Calculated properties

When Zn2Ga3AlO8 (space group R-3m) (+1.5% biaxial strain in the (0001) plane) is calculated with DFT-PBE, the calculated VBM–CBM gap is 2.7 eV.
We ran DFT-r2SCAN on iron monoselenide (space group P6_3mc, #186) (remark: not the ground state) and found that its D(E) averaged from about 0.2 eV below to about 0.2 eV above EF is 0.897 states/eV per atom, its spin polarization near EF is -86.02 % and its maximum site-projected spin moment is 3.414 μB.
We ran MACE-MPA-0 (machine-learned potential) on NiFe2Mn3 (space group Pmm2, #25) and found that its bulk modulus is 135 GPa.
When Ba2ZrTiO6 (space group P4/mmm) is calculated with DFT-r2SCAN, the calculated smallest valence-to-conduction band gap at the same k-point is 2.784 eV.
We ran DFT (LDA) on ScB2P3 (space group Cmcm, #63) (on the lattice of AlB2P3) (remark: doubtful: the gap is so narrow that the bands may be crossed or inverted) and found that its calculated smallest valence-to-conduction band gap at the same k-point is 0.526 eV.
When Cr2Mo4CN5 (space group P3m1, #156) (-2.4% biaxial strain in the (0001) plane) is calculated with DFT-PBEsol, the D(E) averaged from about 0.4 eV below to about 0.4 eV above EF is 0.517 states/eV per atom, the E(ε) − E(0) is 24.04 meV/atom and the ⟨σ∥⟩ (tension positive) is -17.83 GPa.
When PtNa2O3 (space group Fddd, #70) (-1% biaxial strain in the (001) plane) is calculated with WC, the electron effective mass m* is 1.80 m_0.
We ran DFT-PBE on Ta2Zn2O7 (space group Fd-3m, #227) and found that its mh* (harmonic average over directions) is 1.271 m_0, its arithmetic mean of the Voigt and Reuss shear moduli is 73.03 GPa, its Young's modulus E in the Hill approximation is 187.5 GPa, its elastic stiffness coefficient c11 is 262.1 GPa and its elastic stiffness coefficient c12 is 85.52 GPa.